Computed values

At the PBEsol level, TiP (space group P6₃/mmc, no. 194) shows a resistivity at 300 K of a square wire 8 nm wide of 27.1 μΩ cm and a product of density and phonon-limited resistivity at 300 K of 117.5 μΩ cm g/cm³.

At the PBEsol level, LaNi2GeP (space group I4mm) shows a resistivity at 300 K of a square wire 8 nm wide of 22.1 μΩ cm.